When triclinic TaCsSiS5 in No. 2 is calculated with HSEsol, the formation energy is -1.12 eV per atom.

We ran r2SCAN+rVV10, against HSE06's band edges on Al on Sn's site in MgSnN2 in Fd-3m and found that its Al's acceptor level above the valence-band top is 0.34 eV and its defect's deepest level, from the nearer band edge is 0.34 eV.

When the (10-10) surface plane of trigonal W4Ti14B4C17 in No. 164 is calculated with DFT (r2SCAN) (remark: perhaps lowered by a distortion), the surface energy is 2.93 J/m².

When tetragonal ordered Na0.8Li0.2F in No. 87 is calculated with r2SCAN+rVV10, the formation energy is -3.00 eV per atom.

We ran DFT-PBEsol on orthorhombic TaGaBaK2N4 in No. 52 and found that its density is 5.15 g/cm³ and its energy above competing phases is 118 meV/atom.

We ran r2SCAN+rVV10 on orthorhombic Np2Te3 (neptunium sesquitelluride) in No. 62 and found that its net magnetic moment is 1.60 μB per atom.

When the (10-14) surface plane of rhombohedral AlAuZn2Se4 in No. 166 is calculated with DFT (r2SCAN), the surface energy is 0.38 J/m².

We ran r2SCAN+rVV10 on trigonal TeS2 (tellurium disulfide) in No. 147 and found that its formation energy is 0.05 eV per atom.

When cubic CdTi3 in No. 223 is calculated with DFT (r2SCAN), the formation energy is 0.01 eV per atom.

When monoclinic CuPrS2 in No. 14 is calculated with hybrid DFT (HSE06) (remark: 4f levels left out), the calculated least direct gap is 2.05 eV.

When tetragonal Co4ScSi2 in No. 136 is calculated with DFT (r2SCAN), the energy above competing phases is 61 meV/atom and the states at Fermi level is 0.66 per eV per atom.

We ran hybrid DFT (HSE06) on In2HfSe3 in C2/m and found that its calculated band gap is 0.98 eV.

When cubic Cu3Li3P2Se8 in No. 217 is calculated with r2SCAN+rVV10, with faces that a learned potential relaxed and DFT didn't, the formation energy of a 5 nm particle, from slabs that a learned potential relaxed and DFT didn't is -0.412 eV per atom.

We ran r2SCAN+rVV10 on CsCl-type barium telluride and found that its net magnetic moment is 0.00 μB per atom.

We ran DFT (r2SCAN) on cubic Ir4Ca3Ge13 in No. 223 and found that its density is 8.23 g/cm³, its energy above competing phases is 35 meV/atom, its cohesive energy is 4.68 eV/atom and its states at Fermi level is 0.34 per eV per atom.

When monoclinic GaIr2 in No. 6 is calculated with DFT (r2SCAN), the bulk modulus is 282 GPa.

We ran r2SCAN+D4 on LiSb4Te4 in P-3m1 and found that its volume is 30.1 Å³ per atom.

When monoclinic V2Ti3MgSi2O16 in No. 12 (ion: H, by: interstitial, directions: 1) is calculated with a learned potential (on structures that it relaxed and DFT didn't), the migration barrier for interstitial H along the easiest path, by a learned potential is 0.06 eV.

When rhombohedral Ir2MnReHf4 in No. 166 is calculated with DFT (r2SCAN), the formation energy is -0.71 eV per atom.

When monoclinic SbO5As in No. 15 is calculated with r2SCAN+rVV10, the electrons' distance to the next band at their edge is 2.44 eV, the holes' least distance to the next band, among the states near their edge is 0.11 eV, the hole mass in the lightest direction is 2.40 mₑ, the hole mass in the heaviest direction is 8.93 mₑ, the distance from the holes' edge to the other spin's is 0.00 eV and the holes' distance to the next band at their edge is 0.29 eV.

We ran r2SCANh on Cu3VO4 in I-42m and found that its volume is 11.5 Å³ per atom.

We ran r2SCAN+rVV10 on K3Li5Bi2 in P-3m1 and found that its density is 2.77 g/cm³, its cohesive energy is 2.05 eV/atom and its states at Fermi level is 0.198 per eV per atom.

We ran hybrid DFT (HSE06) on monoclinic ThB2O5 in No. 14 and found that its calculated band gap is 6.69 eV.

When the (001) surface of TiSiS in P4/nmm is calculated with DFT (r2SCAN), the surface energy is 0.37 J/m².

We ran DFT (r2SCAN) on the (0001) surface of Be4ScTe6 in P-3m1 and found that its work function is 6.32 eV.

When TiTaCo in I4mm is calculated with DFT-PBEsol (remark: the magnetic order is undecided), the net magnetic moment is 0.00 μB per atom.

We ran DFT (r2SCAN) on CsNi4P3 in P4/mmm and found that its net magnetic moment is 0.00 μB per atom.

When tetragonal AlZn2CuTe4 in No. 121 is calculated with DFT (r2SCAN), the density is 5.43 g/cm³, the energy above competing phases is 0 meV/atom and the cohesive energy is 2.94 eV/atom.

When the (103) surface plane of orthorhombic ordered Ta0.2Nb0.8C in No. 71 is calculated with DFT (r2SCAN), the surface energy is 2.04 J/m².

When Ti2Nb4N3Cl5F in P-1 is calculated with r2SCAN+D4, the exfoliation energy is 11.8 meV/Å².

We ran DFT (r2SCAN) on the (112) surface of Cs2Li2CuGaS4 in Ibam and found that its surface energy is 0.39 J/m².

When Sr6YAl(BO3)6 in R-3 is calculated with DFT (r2SCAN), the density is 4.25 g/cm³, the energy above competing phases is -20 meV/atom and the cohesive energy is 6.49 eV/atom.